{"formula": "w-AlN:La with La at 8.33% of cation sites, located in every other (0001) cation plane", "case": "fully relaxed Al₄₄La₄N₄₈ supercell", "xc": "HSE06", "remark": "not checked against measurements", "a lattice parameter [Å]": 3.176, "unit-cell edge c [Å]": 5.086}
{"formula": "(Y, Ta) co-doped monoclinic HfO₂ (P21/c) with 6.25% Y and 6.25% Ta on the cation sites", "case": "fully relaxed Hf₂₈Y₂Ta₂O₆₄ supercell, one special quasi-random structure", "xc": "r2SCAN+rVV10", "mean static k value at fixed strain": 17.9, "smallest eigenvalue of the static εr tensor at zero strain change": 14.5, "middle principal static relative permittivity at fixed strain": 18.7, "ε_max^S (static, largest principal value)": 20.4}
{"formula": "gaseous Bi(OtBu)", "case": "name: (tert-butoxo)bismuth", "xc": "CCSD(T)//ωB97X-D3(BJ)", "remark": "not checked against measurements", "vertical ionization potential [eV]": 7.29, "adiabatic ionization energy [eV]": 7.29, "vertical electron affinity EA_v [eV]": 1.03, "adiabatic electron affinity (AEA) [eV]": 1.26, "vertical photodetachment energy of the anion [eV]": 1.24}
{"formula": "one Pt atom on suspended single-layer 1H-MoSe₂ with two adjacent Se2 double vacancies, each an empty column", "case": "at its adsorption site", "xc": "r2SCAN+rVV10", "remark": "this method missed its lab check", "out-of-plane distance from the centre plane of the sheet [Å]": 1.19}
{"formula": "isolated neutral P–Ar diatomic system", "case": "lowest state found, φ defined by V(r) = (Z_1Z_2e²/4πε_0r)φ(r)", "xc": "scalar-relativistic r2SCAN", "remark": "not checked against measurements", "ratio of the interatomic potential to the unscreened nuclear Coulomb repulsion at 0.45 Å": 0.105, "ratio of the interatomic potential to the unscreened nuclear Coulomb repulsion at 0.5 Å": 0.0867, "ratio of the interatomic potential to the unscreened nuclear Coulomb repulsion at 0.6 Å": 0.0624, "ratio of the interatomic potential to the unscreened nuclear Coulomb repulsion at 0.7 Å": 0.0475, "ratio of the interatomic potential to the unscreened nuclear Coulomb repulsion at 0.8 Å": 0.0372, "ratio of the interatomic potential to the unscreened nuclear Coulomb repulsion at 0.9 Å": 0.0288}
{"formula": "4H-SiC", "sg": "P63mc", "case": "S migration by the interstitial mechanism, path: the lowest for long-range travel within one plane, charge 0", "xc": "HSE06", "remark": "a rival form or path lies close; not checked against measurements", "lowest principal component of the activation elastic dipole tensor, transition state minus the orientation average of the ground state (positive if the crystal expands) [eV]": -1.4, "intermediate principal value of the saddle-point elastic dipole tensor relative to the orientation-averaged ground state (positive = expansive) [eV]": 0.1, "largest principal value of the saddle-point elastic dipole tensor relative to the orientationally averaged ground-state dipole tensor (positive for lattice expansion) [eV]": 4.6}
{"formula": "aqueous cleavage of the Ge-S bond of Ge(OH)3-SGeH3 (a cluster model of sulfur-passivated germanium) by F⁻", "case": "3 additional explicit H₂O, etchant at 1 mol L⁻¹, associative reaction path", "xc": "r2SCAN-D4/SMD//B3LYP-D4", "remark": "this method missed its lab check; the change with temperature is unreliable", "log10 k (Eyring, per bond, k in s⁻¹, 80 °C, 1 M etchant)": 5.5}
{"formula": "O-vacancy defect in a-In-Ga-Zn-O of metal composition In:Ga:Zn = 1:3:6 (atomic)", "case": "154-atom supercell, sample 1", "xc": "DD-PBE0 + transition-state theory with r2SCAN prefactors", "remark": "a learned potential made the glass; not checked against measurements", "base-10 logarithm of the defect diffusivity in cm²/s at 100 °C, Fermi energy at the conduction band edge, with trapping at charge 0": -39.2, "base-10 logarithm of the defect diffusivity in cm²/s at 200 °C, Fermi energy at the conduction band edge, with trapping at charge 0": -30.8, "base-10 logarithm of the defect diffusivity in cm²/s at 300 °C, Fermi energy at the conduction band edge, with trapping at charge 0": -25.3, "base-10 logarithm of the defect diffusivity in cm²/s at 400 °C, Fermi energy at the conduction band edge, with trapping at charge 0": -21.5}
{"formula": "fcc Cu", "case": "Si_Cu–V_Cu complex, lowest-energy state along the hop path", "xc": "RPBE", "remark": "a rival form or path lies close; the same calculation in PBEsol missed its lab check", "Ω_rel [Å3]": -4.3}
{"formula": "Ruddlesden-Popper Sr2TiO4 with 1 Pb for Sr in 4 formula units", "case": "stress-free, space group Cm", "xc": "r2SCAN+rVV10", "remark": "not checked against measurements", "average bond length at the Sr sites [Å]": 2.663, "d_min of Sr bonds [Å]": 2.459, "effective coordination number (ECoN) of Sr": 8.7, "maximum displacement of strontium atoms from their ideal sites [Å]": 0.05, "average bond length at the Pb sites [Å]": 2.587, "d_min of Pb bonds [Å]": 2.410}
{"formula": "amorphous indium gallium oxide with an atomic In:Ga ratio of 3:1", "case": "O atom (bonded to 2 In and 1 Ga; 3.89 Å from the defect) at an O vacancy holding two H (charge +2; as one H on metal and a hydroxyl; the missing O was bonded to 2 In and 2 Ga; nearest metals Ga at 2.0 Å, In at 2.2 Å, Ga at 2.2 Å, In at 2.7 Å and Ga at 3.4 Å)", "xc": "r2SCAN", "remark": "not checked against measurements; a learned potential made the glass; without the cell's charged background, about 0.2 eV higher per unit of positive charge; with the core hole its sign may differ", "initial-state oxygen 1s core-electron binding energy minus its mean value in the film without defects [eV]": 0.06, "initial-state contribution to the O 1s binding energy shift, referenced to the same atom with no defect present [eV]": 0.05}
{"formula": "low-density amorphous InGaZnO₄ (5.53 g/cm³)", "case": "O atom (neighbours Ga at 1.82 Å (which has 4 O), Ga at 1.86 Å (4 O), Zn at 2.02 Å (4 O); 2.41 Å from the defect) at an O vacancy (charge +2; the missing O was bonded to 3 Ga and 1 Zn; nearest metals Ga at 2.1 Å, Zn at 2.3 Å, Ga at 2.4 Å, Ga at 2.4 Å and Ga at 3.1 Å)", "xc": "LAK ΔSCF on r2SCAN geometries", "remark": "not checked against measurements; a learned potential made the glass; without the cell's charged background, about 0.2 eV higher per unit of positive charge", "O 1s core-level binding energy shift relative to the O average in the defect-free film [eV]": 0.95}
{"formula": "ZrCl₄ on the bare p(2×2)-reconstructed Si(100) surface with buckled dimers", "case": "not dissociated, surface concentration 0.85E14 cm-2", "xc": "r2SCAN+rVV10", "remark": "partly dissociated, with a bond stretched by over 18%; at best metastable, as a reacted form is lower in r2SCAN+rVV10", "min. d(Zr–Si), adsorbate Zr to surface Si [Å]": 2.74, "min. d(Cl–Si), adsorbate Cl to surface Si [Å]": 2.17, "largest change in Zr–Cl bond distance upon adsorption [Å]": 0.457}
{"formula": "Lu₅Ge₃", "sg": "P6₃/mcm", "case": "r2SCAN lattice parameters and atomic positions", "xc": "HSE06 + Boltzmann transport with a constant mean free path", "remark": "not checked against measurements", "orbital MR (B ⊥ I, Bλ = 100 T nm, three-axis average) [%]": 1.9, "orbital MR (B ⊥ I, Bλ = 1000 T nm, three-axis average) [%]": 41, "longitudinal orbital magnetoresistance Δρ/ρ at Bℓ = 100 T nm, averaged over three axes [%]": 0.74, "longitudinal orbital magnetoresistance Δρ/ρ at Bℓ = 1000 T nm, averaged over three axes [%]": 14}
{"formula": "isolated neutral Ca–Cd diatomic system", "case": "state: lowest found, energy reference: free atoms", "xc": "scalar-relativistic MP2", "remark": "not checked against measurements", "interaction energy at a separation of 0.3 Å [eV]": 6613.8, "interaction energy at a separation of 0.35 Å [eV]": 4451.7, "interaction energy at a separation of 0.4 Å [eV]": 3122.2, "interaction energy at a separation of 0.45 Å [eV]": 2263.1, "interaction energy at a separation of 0.5 Å [eV]": 1685.0, "interaction energy at a separation of 0.6 Å [eV]": 983.7}
{"formula": "W on Ga's site with added F near the interface of amorphous Al2O3 on amorphous InGaZnO4", "case": "0.5 Å into the amorphous InGaZnO4 from interface 1", "xc": "HSE06", "remark": "one site in one model; includes a wider rearrangement of the stack; not checked against measurements", "energy gain on capture of a free F atom (positive if bound) without change of the charge state +2 [eV]": 5.08, "energy released on binding a free F atom, with the Fermi level at the valence-band maximum of amorphous InGaZnO₄ [eV]": 1.36, "binding energy of F relative to a free F atom (positive if bound), Fermi level at midgap of amorphous InGaZnO₄ [eV]": 2.67, "energy required to remove the F atom to a free atom, with the Fermi level at the CBM of amorphous InGaZnO₄ [eV]": 3.98}